First-principles data

With r²SCAN ΔSCF on r²SCAN+rVV10 geometries, we obtain for a surface Cu atom (bonded to 8 Cu, and to Si of the adsorbate; level with the adsorbate-free surface's top heavy atom) beside reacted SiCl4 (split into Cl3Si (on Cu) and Cl (on Cu)) on bare Cu(100) (coverage 0.99 per nm²) (remark: its lab check passed, but had no case like this; other products may be lower) an EB(Cu 2p3/2) (EF = 0, calibrated to one experimental line) of 933.15 eV, a Cu 2p3/2 binding energy shift relative to the substrate peak of 0.34 eV, a Cu 2p3/2 BE shift from the substrate line (initial-state part only) of 0.46 eV and a relaxation contribution to the Cu 2p3/2 chemical shift with respect to the substrate peak of -0.12 eV.